Simulation summary

| crystal | symmetry | method | remark | result |
|---|---|---|---|---|
| hexagonal NbV2 | P63/mmc | MACE-MPA-0 (machine-learned potential) | - | stiffness matrix element C44 63.76 GPa; Hill-averaged Poisson ratio 0.334 |
| tetragonal Co2Pt3Cu | P4/mmm | SevenNet-l3i5 (machine-learned potential) | - | stiffness matrix element C44 98.38 GPa; Hill-averaged Poisson ratio 0.330; longitudinal sound speed in the polycrystalline material 4.361 km s⁻¹; v_t (polycrystal) 2.195 km s⁻¹; Debye temperature derived from elastic moduli 307.2 K |
| Ca6AuSb2 | P-62m | PET-OMat-S (machine-learned potential) | - | stiffness matrix element C44 23.95 GPa; Hill-averaged Poisson ratio 0.251; longitudinal sound speed in the polycrystalline material 3.975 km s⁻¹; v_t (polycrystal) 2.292 km s⁻¹; Debye temperature derived from elastic moduli 241.5 K |
| tetragonal Co4PdPt4Ni4 | I4/m | EAM (force field) | - | stiffness matrix element C44 86.21 GPa; highest Gamma-point phonon wavenumber of the calculated cell 259.2 1/cm; Co4Pt5Ni4–Co4Pd5Ni4 mixing energy (I4/m endmembers as reference) 2.413 meV per atom; Hill-averaged Poisson ratio 0.376; longitudinal sound speed in the polycrystalline material 4.431 km s⁻¹; v_t (polycrystal) 1.973 km s⁻¹ |
| LaIrRhSb2 | P4/nmm | SevenNet-l3i5 (machine-learned potential) | - | stiffness matrix element C44 4.28 GPa; Hill-averaged Poisson ratio 0.448 |
| CuZnAs | P-3m1 | PET-MAD-S 1.6 (machine-learned potential) | - | stiffness matrix element C44 11.52 GPa; Hill-averaged Poisson ratio 0.384; longitudinal sound speed in the polycrystalline material 4.178 km s⁻¹; v_t (polycrystal) 1.816 km s⁻¹; Debye temperature derived from elastic moduli 237.6 K |
| tetragonal MgLaRhGe2 | I-4m2 | PET-OMat-S (machine-learned potential) | - | stiffness matrix element C44 60.80 GPa; Hill-averaged Poisson ratio 0.271; longitudinal sound speed in the polycrystalline material 4.782 km s⁻¹; v_t (polycrystal) 2.680 km s⁻¹; Debye temperature derived from elastic moduli 326.8 K |
| trigonal Ti2TaMo3 | P3m1 | EAM (force field) | - | stiffness matrix element C44 69.00 GPa; Hill-averaged Poisson ratio 0.315; longitudinal sound speed in the polycrystalline material 5.492 km s⁻¹; v_t (polycrystal) 2.852 km s⁻¹; Debye temperature derived from elastic moduli 372.2 K |
| Ti4MoC4 | I4/m | MACE-MPA-0 (machine-learned potential) | - | stiffness matrix element C44 142.9 GPa; Hill-averaged Poisson ratio 0.238; longitudinal sound speed in the polycrystalline material 9.165 km s⁻¹; v_t (polycrystal) 5.377 km s⁻¹; Debye temperature derived from elastic moduli 793.6 K |
| Ba2Sr2Ir2O9 | P-3m1 | MACE-MPA-0 (machine-learned potential) | - | stiffness matrix element C44 46.09 GPa; highest Gamma-point phonon wavenumber of the calculated cell 737.2 1/cm; Hill-averaged Poisson ratio 0.272; longitudinal sound speed in the polycrystalline material 4.467 km s⁻¹; v_t (polycrystal) 2.502 km s⁻¹; Debye temperature derived from elastic moduli 324.4 K |
| hexagonal Ga2AlN2P | P63mc | PET-MAD-S 1.6 (machine-learned potential) | - | stiffness matrix element C44 69.37 GPa; Hill-averaged Poisson ratio 0.278; H_V (empirical estimate) 11.19 GPa |
| tetragonal Fe4Co3Pd | I41/amd | PBEsol | - | stiffness matrix element C44 124.0 GPa; largest single-site spin moment (m_max) 2.795 μB |
| CsNaSb | I4/mmm | PET-MAD-S 1.6 (machine-learned potential) | - | stiffness matrix element C44 6.09 GPa; Hill-averaged Poisson ratio 0.211; longitudinal sound speed in the polycrystalline material 2.577 km s⁻¹; v_t (polycrystal) 1.559 km s⁻¹; Debye temperature derived from elastic moduli 147.9 K |
| rhombohedral IrRh2NiAl4 | R-3m | MACE-MPA-0 (machine-learned potential) | doubtful: the cell is unstable against strain in DFT | stiffness matrix element C44 65.12 GPa; Hill-averaged Poisson ratio 0.325; longitudinal sound speed in the polycrystalline material 5.914 km s⁻¹; v_t (polycrystal) 3.013 km s⁻¹; Debye temperature derived from elastic moduli 424.0 K |
| trigonal Rb2MgCrH6 | P-3m1 | HSE06 | - | stiffness matrix element C44 5.13 GPa; Hill-averaged Poisson ratio 0.253; longitudinal sound speed in the polycrystalline material 3.702 km s⁻¹; v_t (polycrystal) 2.127 km s⁻¹; Debye temperature derived from elastic moduli 278.6 K |
| tetragonal CrMn2Ni | P4/mmm | PET-OMat-S (machine-learned potential) | - | stiffness matrix element C44 81.92 GPa; Hill-averaged Poisson ratio 0.234; longitudinal sound speed in the polycrystalline material 4.159 km s⁻¹; v_t (polycrystal) 2.451 km s⁻¹; Debye temperature derived from elastic moduli 351.4 K |
| tetragonal CrAl4 | I4/m | SevenNet-l3i5 (machine-learned potential) | doubtful: it relaxed to a cell whose proportions differ from the given one's by over 8% | stiffness matrix element C44 39.14 GPa; Hill-averaged Poisson ratio 0.360; longitudinal sound speed in the polycrystalline material 6.715 km s⁻¹; v_t (polycrystal) 3.139 km s⁻¹; Debye temperature derived from elastic moduli 429.0 K |
| tetragonal Pt4NiAu | P4/mmm | EAM (force field) | - | stiffness matrix element C44 53.76 GPa; Hill-averaged Poisson ratio 0.398; longitudinal sound speed in the polycrystalline material 3.779 km s⁻¹; v_t (polycrystal) 1.554 km s⁻¹; Debye temperature derived from elastic moduli 214.0 K |
| tetragonal Hf4C3N | P4/mmm | PET-MAD-S 1.6 (machine-learned potential) | - | stiffness matrix element C44 151.5 GPa; Hill-averaged Poisson ratio 0.191; longitudinal sound speed in the polycrystalline material 5.925 km s⁻¹; v_t (polycrystal) 3.661 km s⁻¹; Debye temperature derived from elastic moduli 521.1 K |
| tetragonal Mn2NiAl3 | P4/mmm | SevenNet-0 (machine-learned potential) | - | stiffness matrix element C44 97.38 GPa; Hill-averaged Poisson ratio 0.345; longitudinal sound speed in the polycrystalline material 6.248 km s⁻¹; v_t (polycrystal) 3.041 km s⁻¹; Debye temperature derived from elastic moduli 434.3 K |
| rhombohedral Ag6Cu | R-3m | EAM (force field) | - | stiffness matrix element C44 28.25 GPa; Hill-averaged Poisson ratio 0.366; longitudinal sound speed in the polycrystalline material 3.850 km s⁻¹; v_t (polycrystal) 1.769 km s⁻¹; Debye temperature derived from elastic moduli 233.7 K |
| HgZnTe2 | I-42d | Stillinger-Weber (force field) | - | stiffness matrix element C44 21.22 GPa; Hill-averaged Poisson ratio 0.340; longitudinal sound speed in the polycrystalline material 3.159 km s⁻¹; v_t (polycrystal) 1.556 km s⁻¹; Debye temperature derived from elastic moduli 165.7 K |
| KCdBiCl6 | P312 | MACE-MPA-0 (machine-learned potential) | - | stiffness matrix element C44 4.76 GPa; Hill-averaged Poisson ratio 0.305; longitudinal sound speed in the polycrystalline material 2.439 km s⁻¹; v_t (polycrystal) 1.290 km s⁻¹; Debye temperature derived from elastic moduli 133.3 K |
| cubic ZrIrCuAl | F-43m | PBEsol | - | stiffness matrix element C44 48.01 GPa; Hill-averaged Poisson ratio 0.406; longitudinal sound speed in the polycrystalline material 4.753 km s⁻¹; v_t (polycrystal) 1.889 km s⁻¹; Debye temperature derived from elastic moduli 256.5 K |